Relaxed structures from a DFT study of the reaction AlH(CH3)2* → AlH(CH3)* + CH3* on Al-terminated θ-CuAl2(001) precovered with 2.2 Me-amd per nm²

They can include metastable forms and reference structures, such as a clean host or a free molecule. Learned potentials proposed many of the starting structures, and made any amorphous part.

A slab (Al80C16Cu30H36N8), relaxed in rev-vdW-DF2 with the first 60 atoms held:
170
Lattice="13.5152 0 0 0 13.5152 0 0 0 25" pbc="T T F"
Al 2.275 0.068 6
Al 5.474 0.428 6
Al 13.447 2.275 6
Al 3.131 2.635 6
Al 7.681 2.771 6
Al 10.88 3.131 6
Al 5.338 4.978 6
Al 8.537 5.338 6
Al 13.087 5.474 6
Al 2.771 5.834 6
Al 10.744 7.681 6
Al 0.428 8.041 6
Al 4.978 8.177 6
Al 8.177 8.537 6
Al 2.635 10.384 6
Al 5.834 10.744 6
Al 10.384 10.88 6
Al 0.068 11.24 6
Al 8.041 13.087 6
Al 11.24 13.447 6
Cu 0 0 7.218
Cu 9.461 1.352 7.218
Cu 5.406 2.703 7.218
Cu 1.352 4.055 7.218
Cu 10.812 5.406 7.218
Cu 6.758 6.758 7.218
Cu 2.703 8.109 7.218
Cu 12.164 9.461 7.218
Cu 8.109 10.812 7.218
Cu 4.055 12.164 7.218
Al 3.987 0.924 8.435
Al 7.186 1.284 8.435
Al 11.736 1.419 8.435
Al 1.419 1.779 8.435
Al 9.393 3.627 8.435
Al 12.591 3.987 8.435
Al 3.627 4.122 8.435
Al 6.826 4.482 8.435
Al 1.284 6.33 8.435
Al 4.482 6.69 8.435
Al 9.033 6.826 8.435
Al 12.232 7.186 8.435
Al 6.69 9.033 8.435
Al 9.889 9.393 8.435
Al 0.924 9.529 8.435
Al 4.122 9.889 8.435
Al 12.096 11.736 8.435
Al 1.779 12.096 8.435
Al 6.33 12.232 8.435
Al 9.529 12.591 8.435
Cu 0 0 9.653
Cu 9.461 1.352 9.653
Cu 5.406 2.703 9.653
Cu 1.352 4.055 9.653
Cu 10.812 5.406 9.653
Cu 6.758 6.758 9.653
Cu 2.703 8.109 9.653
Cu 12.164 9.461 9.653
Cu 8.109 10.812 9.653
Cu 4.055 12.164 9.653
Al 2.277 0.057 10.819
Al 5.509 0.428 10.768
Al 13.402 2.281 10.8
Al 3.118 2.639 10.835
Al 7.654 2.775 10.834
Al 10.862 3.13 10.828
Al 5.321 4.979 10.804
Al 8.52 5.322 10.794
Al 13.096 5.492 10.8
Al 2.776 5.814 10.827
Al 10.717 7.681 10.821
Al 0.438 8.015 10.783
Al 5.007 8.193 10.782
Al 8.169 8.532 10.842
Al 2.647 10.386 10.849
Al 5.856 10.745 10.838
Al 10.403 10.895 10.772
Al 0.091 11.238 10.823
Al 8.05 13.095 10.827
Al 11.24 13.426 10.778
Cu 1.331 4.061 12.11
Cu 10.793 5.446 12.148
Cu 2.727 8.083 12.129
Cu 12.189 9.472 12.128
Cu 13.511 13.489 12.115
Cu 9.4 1.335 12.164
Cu 5.344 2.758 12.156
Cu 6.778 6.714 12.151
Cu 8.101 10.835 12.165
Cu 4.056 12.106 12.171
Al 9.207 3.705 12.949
Al 3.926 0.91 12.986
Al 1.426 1.756 13.031
Al 4.452 6.538 12.963
Al 12.478 7.117 13.016
Al 9.891 9.28 12.952
Al 1 9.604 12.969
Al 4.461 9.742 13.036
Al 9.854 12.488 12.996
Al 6.428 12.556 13.011
Al 11.717 1.421 13.088
Al 12.56 3.929 13.071
Al 8.985 6.728 13.299
Al 1.797 12.181 13.296
Al 7.173 1.626 13.41
Al 3.492 4.032 13.352
Al 6.626 4.512 13.365
Al 1.502 6.21 13.358
Al 7.008 8.87 13.423
Al 12.427 11.675 13.41
N 1.638 12.234 15.248
N 7.284 2.09 15.318
N 3.05 3.961 15.273
N 6.483 4.292 15.315
H 10.249 5.223 15.261
N 1.896 5.998 15.268
N 8.902 6.821 15.257
N 7.54 8.725 15.316
N 12.896 11.595 15.316
H 3.714 12.483 15.27
H 8.356 0.294 15.411
H 5.931 6.308 15.41
H 1.409 8.026 15.415
H 6.599 10.593 15.41
H 4.233 2.245 15.453
H 11.022 10.677 15.468
C 2.358 4.916 15.912
C 8.307 7.814 15.935
C 0.528 11.921 15.933
C 6.871 3.188 15.97
C 9.754 5.882 15.988
C 2.887 12.418 15.992
C 7.891 1.01 16.105
C 3.51 2.815 16.054
C 6.041 5.451 16.091
C 1.444 7.14 16.069
C 7.062 9.871 16.099
C 11.793 11.088 16.138
H 2.682 2.127 16.305
H 0.426 7 16.479
H 5.056 5.283 16.563
H 10.546 6.388 16.566
H 7.881 10.392 16.623
H 2.891 13.349 16.586
H 7.147 0.449 16.699
H 9.171 5.238 16.673
H 3.101 11.569 16.664
H 11.31 11.882 16.736
H 8.681 1.381 16.779
H 6.289 9.585 16.835
H 12.116 10.276 16.813
H 6.764 5.738 16.871
H 2.14 7.366 16.894
H 4.011 3.117 16.99
C 2.092 4.762 17.393
C 8.551 7.951 17.419
C 0.583 11.89 17.443
C 6.881 3.172 17.483
H 1.829 3.722 17.627
H 9.409 8.624 17.598
H 1.268 5.403 17.72
H 0.876 10.888 17.801
H 1.318 12.604 17.83
H 6.601 2.183 17.866
H 7.892 3.393 17.867
H 6.195 3.911 17.907
H 8.785 6.99 17.887
H 7.684 8.384 17.932
H 13.124 12.127 17.883
H 2.981 5.017 17.995
